First-principles data

r2SCAN+rVV10 predicts that rhombohedral DyFrSe2 [#166] has a compression modulus of 41 GPa.